Cu3MgSr2As4 (No. 115) / r²SCAN / strontium electric field gradient (V_zz) 1.76 ×10²¹ V/m² / EFG asymmetry parameter η at the Sr site 0.20 / Sr quadrupolar coupling magnitude 13.0 MHz / highest ν_NQR(Sr) 2.16 MHz / magnesium electric field gradient (V_zz) -0.10 ×10²¹ V/m² / EFG asymmetry parameter η at the Mg site 0.00